First-principles data

* ordered Mg₀.₅Cd₀.₅Sb₂ (F222), temperature: 600, bands: hse06, carriers: holes, doping: 19: AMSET without the carriers' screening of phonons (r2SCAN's bands fitted to HSE06's, with spin-orbit coupling) fraction of hole scattering due to polar phonons in the pure crystal at 600 K 85 %, hole POP scattering rate at 600 K (undoped crystal) 57.2 per ps, S (AMSET, p = 10¹⁹ cm⁻³, T = 600 K) 452 uV/K
* NaLi2Ba3Ag2Po2Te6 (Cmm2): r2SCAN+rVV10 ΔEf -1.13 eV atom⁻¹
* LiPd2Cu2 (R-3m): r2SCAN density ρ 8.99 g cm⁻³, energy relative to competing phases 18 meV/atom, cohesive energy 3.74 eV atom⁻¹, total density of states (TDOS) at EF 0.24 per eV per atom
* ordered GeSb₀.₂₅As₁.₇₅ (Pmc2₁): r2SCAN+rVV10 density ρ 5.27 g cm⁻³, energy relative to competing phases 2 meV/atom, cohesive energy 3.42 eV atom⁻¹
* SrOs₃RhB₄ (P1̄), (11̄0)-oriented surface: r2SCAN electron work function 2.58 eV
* Ba₂Ta₅O₉ (P4/mmm): r2SCAN magnetic moment 0.00 μB per atom
* Ti₂AlN (P6₃/mmc), spin-orbit: if heavy: r2SCAN ρph(300 K) along the best-conducting direction (r2SCAN, SOC-corrected where applicable) 15.91 uOhm cm, resistivity along the most resistive direction divided by that along the least resistive (r²SCAN, any spin-orbit correction included) 1.51, Ziman resistivity ρe-ph at T = 77 K (r²SCAN plus SOC correction, if any) 0.95 uOhm cm, relative increase in electron-phonon resistivity with temperature at 300 K in r²SCAN (spin-orbit correction included, if any) 0.456 % per K, Drude relaxation time at 300 K 17.6 fs, unscreened plasma frequency ωp from the r²SCAN functional 3.94 eV
* SrRh₂Bi₂ (P2₁/m): r2SCAN bulk modulus 86 GPa
* perovskite LaScO₃: r2SCAN ΔEf -3.83 eV atom⁻¹
* HfAl₄C₄ (P3̄m1): HSE06 calculated minimum direct band gap 1.35 eV
* MgTe₉ (C2), temperature: 300: derived from AMSET without the carriers' screening of phonons (r2SCAN's bands fitted to HSE06's, with spin-orbit coupling), and from the phonons' Boltzmann equation (r2SCAN+rVV10) figure of merit zT at 600 K and optimal hole doping, with κl scaled from its 300 K value 0.62
* ordered MoAlGe₀.₅Si₀.₅ (P4mm): r2SCAN calculated bandgap energy 0.00 eV
* Na₂CuTiO₄ (C2/c): r2SCAN+U density ρ 4.33 g cm⁻³, energy relative to competing phases 32 meV/atom
* MgIr2Sn2 (Pmmn): r2SCAN calculated bandgap energy 0.00 eV
* SrPtO₃ (Cmcm), temperature: 300: Boltzmann equation in r2SCAN lattice thermal conductivity (κxx + κyy + κzz)/3 at 300 K in r2SCAN 28.6 W/m·K, κ_lat along the lowest-conductivity axis (T = 300 K, BTE, r²SCAN) 13.44 W/m·K, ratio of largest to smallest principal lattice thermal conductivity at 300 K from the phonon Boltzmann equation at the r²SCAN level 3.70, r2SCAN BTE mode-averaged phonon linewidth normalized by frequency at 300 K 0.64 %, wave-like tunneling fraction of the lattice thermal conductivity at 300 K from the Boltzmann transport equation with r2SCAN 0.52 %
* RuSb4 (P21/c): r2SCAN+rVV10 magnetic moment 0.00 μB per atom
* WO2 (Pmn21): HSE06 ΔEf -1.83 eV atom⁻¹ [observed: WO2 (P21/c): formation enthalpy -563 kJ/mol (298 K)]
* CuBe3AlO5 (P3m1): r2SCAN shear elastic modulus 125 GPa, modulus of elasticity 313 GPa
* NaGaAs₄ (Pnma): r2SCAN+rVV10 bulk modulus 38 GPa
* GaAsO₄ (I4₁md): r2SCAN density ρ 6.05 g cm⁻³, energy relative to competing phases 54 meV/atom, cohesive energy 4.44 eV atom⁻¹ [observed: GaAsO4 (hexagonal, P3121): density 4.2 g/cm³ (calculated from X-ray cell)]
* ZnCo₂Se₄ (P3m1): r2SCAN+rVV10 magnetic moment 0.00 μB per atom
* GaGe₂ (I4₁/amd): r2SCAN ΔEf 0.08 eV atom⁻¹
* Bi₃Ni₂TaO₉ (P3c1), temperature: 300: r2SCAN+U 4-phonon to total scattering rate ratio τ_4ph⁻¹/τ_tot⁻¹ for heat-carrying modes (phonon BTE, r2SCAN+U, 300 K) 20.5 %, thermal-conductivity-weighted median phonon mean free path Λ50 at 300 K (Boltzmann transport, r2SCAN with Hubbard U) 16.5 nm
* Y₅ScN₆ (C2/m): HSE06 calculated bandgap energy 1.05 eV